Calculated properties

Experiment gives ZrO2 (phase not stated) an electronic permittivity of 4.8 (from refractive index squared) and a refractive index of 2.19 (average index). According to PBEsol, monoclinic zirconium dioxide [C2/m] has a softest optical mode frequency at q = 0 (negative if unstable) of 95.42 cm⁻¹, an average ε<sub>∞</sub> of 4.344 and a mean long-wavelength refractive index of 2.084.
At the HSE06 level, Ag4Hg [Immm] shows a softest optical mode frequency at q = 0 (negative if unstable) of 43.59 cm⁻¹.
According to PET-OMat-S (machine-learned potential), rhombohedral ordered In<sub>0.5</sub>Ga<sub>0.5</sub>P<sub>0.5</sub>Sb<sub>0.5</sub> [R3m] (uniaxial ε_[0001] = +3.6%, ε<sub>⊥</sub> = 0) has a softest optical mode frequency at q = 0 (negative if unstable) of 33.42 cm⁻¹.
At the MACE-MPA-0 (machine-learned potential) level, stannite Cu2ZnGeSe4 [I-42m] (+2% biaxial strain in the (001) plane) shows a softest optical mode frequency at q = 0 (negative if unstable) of 61.17 cm⁻¹.